the reaction SiH3N(CH3)2* → N(CH3)2* + SiH3* on Si-terminated NbSi2(10-12) precovered with 3.9 N(CH3)2 per nm², 1.53 nm² cell by optB88-vdW//rev-vdW-DF2 (remark: the same calculation in rev-vdW-DF2 missed its lab check on clean surfaces' barriers; the layer rearranges into a higher form than its reference, and a lower one may exist; the barrier may be far too high, as the top wasn't joined to the reactant; a lower path, on which other bonds change too, may exist; no saddle, as the path falls straight to the products) -> apparent barrier along the proposed path, referenced to the gas-phase reactant 0.95 eV
reaction AlH3(N(CH3)3)* → AlH3* + N(CH3)3* on Rh(111) precovered with 2.5 Me-amd per nm², 1.57 nm² cell, Me-amd: N,N'-dimethylacetamidinate by rev-vdW-DF2 (remark: this method missed its lab check on clean surfaces' barriers; no saddle, and the path may rise further) -> apparent barrier along the proposed path, referenced to the gas-phase reactant -2.05 eV